First-principles data

RuSiO5 (C2/c, No. 15)
functional: r2SCAN+rVV10
remark: the magnetic order is undecided
site magnetic moment (max.): 0.99 μ_B
net magnetization: 0.00 T
Fermi-level spin polarization magnitude: 0.00 %
energetic preference for ferromagnetism over the lowest-lying alternative ordering: -1 meV per magnetic atom

VWSi2 (P1)
functional: r2SCAN
formation enthalpy: -0.30 eV per atom